DFT results

ωB97M-V//ωB97X-D3(BJ) run on gas-phase formation of Al(HCOO)(CH₃)₂ and CH₄ from Al(CH₃)₃ and HCOOH by protonolysis (remark: this method missed its lab check on activation energies) finished: activation enthalpy at 298 K (from separated reactants, singlet path) = -75.8 kJ/mol
B2GP-PLYP-D3(BJ)//ωB97X-D3(BJ) run on gas-phase ion-pair formation e⁻ + AlMe(NHtBu) → AlMe⁺ + NHtBu⁻ + e⁻ (remark: not checked against measurements) finished: thermochemical threshold energy at 0 K = 9.71 eV
r2SCAN-D4/SMD//B3LYP-D4 run on OH⁻ attack on a Ge(OH)F₂-OGe(OH)₃ cluster representing GeO₂ with Ge–O bond rupture in aqueous medium, associative attack at 1 molar etchant, with 3 more water molecules included explicitly (remark: this method missed its lab check; the change with temperature is unreliable) finished: log10 of the Eyring rate per bond in s⁻¹ (80 °C, 1 mol/L of etchant) = 5.7
scalar-relativistic MP2 run on single gas-phase pair of neutral V and Se atoms, lowest electronic state found, relative to the separated-atom limit (remark: not checked against measurements) finished: interaction energy (0.4 Å apart) = 2612.9 eV, interaction energy (0.45 Å apart) = 1816.8 eV, interaction energy (0.5 Å apart) = 1300.9 eV, interaction energy (0.6 Å apart) = 726.5 eV, interaction energy (0.7 Å apart) = 441.0 eV, interaction energy (0.8 Å apart) = 276.8 eV
rev-vdW-DF2//r2SCAN+rVV10 run on hexafluorobutadiene adsorbed on amorphous SiO2 with 4.1 Si-CH3 per nm², coverage 0.69 × 10¹⁴ cm⁻², molecular state (remark: not checked against measurements; one small patch, and a learned potential made the glass; at best metastable, as a reacted form is lower in r2SCAN+rVV10) finished: adsorption energy (negative if bound) = -0.48 eV
rev-vdW-DF2 run on (110) face of tantalum with one nickel atom incorporated substitutionally in its first atomic layer finished: height of Ni above the clean surface's top atoms = -0.26 Å, displacement of Ni from the lattice site = 0.26 Å, distance from Ni to the nearest Ta = 2.56 Å, Bader charge of Ni = -0.77 e, largest displacement of a host atom = 0.06 Å
RPBE//rev-vdW-DF2 run on surface reaction Al(CH₃)₂F_ads → Al(CH₃)₂_ads + F_ads on single-crystal W(110) (remark: this method puts whole depositions too far uphill; a bond is so stretched that an adsorbate may be little more than its pieces) finished: reaction energy (each species adsorbed separately) = 0.34 eV
r2SCAN+rVV10 run on bilayer of MoSSe (S-Mo-Se from the bottom) on MoSSe (Se-Mo-S from the bottom) sliding from AbA BaB to AbA CbC stacking, stacking written from the bottom layer up, anion sites capitalized (remark: not checked against measurements) finished: lattice constant (fixed at the lone layer's) = 3.236 Å, magnitude of the electrostatic potential step across a lone MoSSe layer on this lattice = 0.741 V, interlayer binding energy (in AbA BaB stacking) = 21.48 meV/Å², sliding barrier (out of AbA BaB stacking) = 18.37 meV per unit cell, sliding barrier per area (out of AbA BaB stacking) = 2.026 meV/Å², sliding barrier (out of AbA CbC stacking) = 9.08 meV per unit cell